With RPBE//PBE0-D3(BJ), we obtain for the gas-phase reaction SiBr3CH3 → SiBr2CH2 + HBr an enthalpy change for the reaction at 298 K of 288.6 kJ/mol.

With CCSD(T)//PBE0-D3(BJ), we obtain for the gas-phase reaction Al(nBu)Cl2 → AlHCl2 + C4H8 (C4H8: 1-butene) (remark: not checked against measurements) a ΔH(298 K) of reaction of 121.8 kJ/mol.

With r2SCAN-D4//ωB97X-D3(BJ), we obtain for the gas-phase addition VOCl3 + SiH4 → VH(SiH3O)Cl3 (remark: not checked against measurements) a molar reaction enthalpy ΔrH at T = 298 K of 19.8 kJ/mol.

With rev-vdW-DF2//PBE0-D3(BJ), we obtain for the gas-phase reaction Al(C2H5)2Cp → AlCp + CH3CH2CH2CH3 (remark: not checked against measurements) an enthalpy change for the reaction at 298 K of 5.0 kJ/mol.

With optB88-vdW//PBE0-D3(BJ), we obtain for the gas-phase reaction Pt(MeCp)(CH3)3 → Pt(CH3)3 + MeCp (remark: not checked against measurements) an enthalpy change for the reaction at 298 K of 267.3 kJ/mol.

Calculations on the gas-phase reaction SiCl3OC(CH3)(CHC(CH3)(O)) → SiCl3OC(CH3)(CHCO) + CH3 with CCSD(T)//PBE0-D3(BJ) (remark: not checked against measurements) yield an enthalpy change for the reaction at 298 K of 370.7 kJ/mol.

Calculations on the gas-phase reaction Cr(Me-amd)3 + H2O → Cr(OH)(Me-amd)2 + HMe-amd (Me-amd: N,N'-dimethylacetamidinato) with ωB97M-V//PBE0-D3(BJ) (remark: not checked against measurements) yield a ΔH(298 K) of reaction of 68.8 kJ/mol, a Gibbs free energy of reaction at 298 K and 1 bar of 64 kJ/mol, a Gibbs free energy of reaction at 500 K and 1 bar of 57 kJ/mol and a Gibbs free energy of reaction at 700 K and 1 bar of 49 kJ/mol.

With r2SCAN-D4//PBE0-D3(BJ), we obtain for the gas-phase reaction TaF5 + H2O → TaF4(OH) + HF (remark: not checked against measurements) a ΔH(298 K) of reaction of 28.1 kJ/mol.

Calculations on the gas-phase reaction Al(C2H5)2I → Al(C2H5)2 + I with ωB97M-V//PBE0-D3(BJ) (remark: not checked against measurements) yield an enthalpy change for the reaction at 298 K of 363.4 kJ/mol.

Calculations on the gas-phase reaction ZrCpCl3 → ZrCl3 + Cp with ωB97M-V//PBE0-D3(BJ) (remark: not checked against measurements) yield an enthalpy change for the reaction at 298 K of 414.0 kJ/mol.

Calculations on the gas-phase reaction GeEt4 → GeHEt3 + C2H4 with r2SCAN-D4//PBE0-D3(BJ) (remark: not checked against measurements) yield a ΔH(298 K) of reaction of 119.9 kJ/mol.

With r2SCAN-D4//PBE0-D3(BJ), we obtain for the gas-phase reaction SiCl3OCH(CH2N(CH3)2)(CH3) → CH3N(CH3)CH2CHCH2 + SiCl3OH (remark: not checked against measurements) an enthalpy change for the reaction at 298 K of 78.9 kJ/mol.

With ωB97M-V//PBE0-D3(BJ), we obtain for the gas-phase reaction W(NtBu)2(OtBu)2 → W(NtBu)2(OH)(OtBu) + Me2C=CH2 (remark: not checked against measurements) a ΔH(298 K) of reaction of 76.4 kJ/mol, a Gibbs free energy of reaction at 298 K and 1 bar of 17 kJ/mol, a Gibbs free energy of reaction at 500 K and 1 bar of -26 kJ/mol and a Gibbs free energy of reaction at 700 K and 1 bar of -70 kJ/mol.

With CCSD(T)//ωB97X-D3(BJ), we obtain for the gas-phase protolysis SiH2I2 + HCOOH → SiH2IOCHO + HI a molar reaction enthalpy ΔrH at T = 298 K of -9.2 kJ/mol.

With optB88-vdW//PBE0-D3(BJ), we obtain for the gas-phase reaction Al(CH3CH(CH2)CH3)2(CH2CHCH2) → Al(CH3CH(CH2)CH3)(CH2CHCH2)(CH3) + CH3CHCH2 (remark: not checked against measurements) an enthalpy change for the reaction at 298 K of 71.1 kJ/mol.

With r2SCAN-D4//PBE0-D3(BJ), we obtain for the gas-phase reaction Al(dmap)3 + H2O → Al(OH)(dmap)2 + Hdmap (dmap: 1-dimethylamino-2-propoxo) (remark: not checked against measurements) a ΔH(298 K) of reaction of -6.5 kJ/mol.

Calculations on the gas-phase reaction Sn(tBu)(NMe2)3 + NH3 → Sn(NH2)(NMe2)3 + isobutane with r2SCAN-D4//PBE0-D3(BJ) (remark: not checked against measurements) yield a ΔH(298 K) of reaction of -29.6 kJ/mol.

With ωB97M-V//ωB97X-D3(BJ), we obtain for gas-phase ligand exchange between GaF3 and Al(CH3)3 to form Ga(CH3)F2 and Al(CH3)2F (remark: not checked against measurements) a molar reaction enthalpy ΔrH at T = 298 K of -144.7 kJ/mol, a Gibbs free energy of reaction at 100 °C and 1 bar of -152.2 kJ/mol, a Gibbs free energy of reaction at 200 °C and 1 bar of -154.1 kJ/mol, a Gibbs free energy of reaction at 300 °C and 1 bar of -156.0 kJ/mol and a Gibbs free energy of reaction at 400 °C and 1 bar of -157.8 kJ/mol.

Calculations on the gas-phase reaction VEt4 + NH3 → VEt3(NH2) + C2H6 with ωB97M(2)//PBE0-D3(BJ) (remark: not checked against measurements) yield a ΔH(298 K) of reaction of -114.5 kJ/mol.

Calculations on the gas-phase conversion of ZnCl2 to Zn(HCOO)Cl via protonolysis by HCOOH with release of HCl with CCSD(T)//ωB97X-D3(BJ) yield a molar reaction enthalpy ΔrH at T = 298 K of 17.8 kJ/mol.

With r2SCAN+rVV10//PBE0-D3(BJ), we obtain for the gas-phase reaction Pt(MeCp)(CH3)3 → Pt(CH3)2 + cyclo[C(CH3)CH(CH3)CHCHCH] (remark: not checked against measurements) an enthalpy change for the reaction at 298 K of 154.4 kJ/mol.

With CCSD(T)//PBE0-D3(BJ), we obtain for the gas-phase reaction Al(C2H5)2(CH3) → Al(C2H5)2 + CH3 (remark: not checked against measurements) an enthalpy change for the reaction at 298 K of 343.1 kJ/mol.

With optB88-vdW//PBE0-D3(BJ), we obtain for the gas-phase reaction Al(C2H5)2Br → Al(C2H5)2 + Br (remark: not checked against measurements) an enthalpy change for the reaction at 298 K of 425.1 kJ/mol.

Calculations on the gas-phase reaction Si(CH3)2(N(CH3)2)2 + Si(OCH3)(OSiH3)3 → Si(CH3)2(OCH3)(N(CH3)2) + Si(OSiH3)3(N(CH3)2) (second reactant: a molecular model of a methoxy group; surface modeled: silica) with ωB97M-V//ωB97X-D3(BJ) (remark: not checked against measurements) yield a molar reaction enthalpy ΔrH at T = 298 K of -5.6 kJ/mol, a Gibbs free energy of reaction at 100 °C and 1 bar of -8.2 kJ/mol, a Gibbs free energy of reaction at 200 °C and 1 bar of -9.3 kJ/mol, a Gibbs free energy of reaction at 300 °C and 1 bar of -10.5 kJ/mol and a Gibbs free energy of reaction at 400 °C and 1 bar of -11.7 kJ/mol.

Calculations on the gas-phase reaction CH3CHNH → CH2CHNH + H with CCSD(T)//PBE0-D3(BJ) (remark: not checked against measurements) yield an enthalpy change for the reaction at 298 K of 384.1 kJ/mol.

Calculations on the gas-phase reaction Cd(OiPr)2 → Cd(OH)(OiPr) + propene with CCSD(T)//PBE0-D3(BJ) (remark: not checked against measurements) yield a ΔH(298 K) of reaction of 59.7 kJ/mol.

With r2SCAN-D4//PBE0-D3(BJ), we obtain for the gas-phase reaction ZrCp2Me2 + NH3 → ZrCpMe2(NH2) + CpH (remark: not checked against measurements) a ΔH(298 K) of reaction of 104.5 kJ/mol.

With PBE0-D3(BJ), we obtain for the gas-phase reaction Al(OtBu)3 → Al(OH)(OtBu)2 + Me2C=CH2 (remark: not checked against measurements) a ΔH(298 K) of reaction of 66.9 kJ/mol and an entropy change of the reaction at 298 K and 1 bar of 198 J/(mol K).

Calculations on gas-phase ligand exchange between TaBr5 and SiH2Cl2 to form TaBr4Cl and SiH2BrCl with ωB97M-V//ωB97X-D3(BJ) (remark: not checked against measurements) yield a molar reaction enthalpy ΔrH at T = 298 K of 1.0 kJ/mol, a Gibbs free energy of reaction at 100 °C and 1 bar of -4.3 kJ/mol, a Gibbs free energy of reaction at 200 °C and 1 bar of -6.0 kJ/mol, a Gibbs free energy of reaction at 300 °C and 1 bar of -7.6 kJ/mol and a Gibbs free energy of reaction at 400 °C and 1 bar of -9.3 kJ/mol.

Calculations on the gas-phase reaction In(NMe2)3 + HF → InF(NMe2)2 + HNMe2 with PBE0-D3(BJ) (remark: not checked against measurements) yield a ΔH(298 K) of reaction of -67.0 kJ/mol and an entropy change of the reaction at 298 K and 1 bar of 36 J/(mol K).

With rev-vdW-DF2//PBE0-D3(BJ), we obtain for the gas-phase reaction Al(CH3CH(CH2)CH3)2(CH3O) → Al(CH3CH(CH2)CH3)2 + CH3O (remark: not checked against measurements) an enthalpy change for the reaction at 298 K of 459.3 kJ/mol.

With ωB97M-V//PBE0-D3(BJ), we obtain for the gas-phase reaction Ga(NHtBu)3 → Ga(NH2)(NHtBu)2 + Me2C=CH2 (remark: not checked against measurements) a ΔH(298 K) of reaction of 62.0 kJ/mol, a Gibbs free energy of reaction at 298 K and 1 bar of 2 kJ/mol, a Gibbs free energy of reaction at 500 K and 1 bar of -42 kJ/mol and a Gibbs free energy of reaction at 700 K and 1 bar of -85 kJ/mol.